c-C(CCH)CHCHCHCHCH/Mo(110) / detailed balance with unit sticking on optB88-vdW//rev-vdW-DF2 (remark: the same calculation in rev-vdW-DF2 missed its lab check on binding energies) / log₁₀ of the desorption rate coefficient in s⁻¹ at 200 °C: -36.5 / log₁₀ of the desorption rate coefficient in s⁻¹ at 300 °C: -26.7 / log₁₀ of the desorption rate coefficient in s⁻¹ at 400 °C: -19.9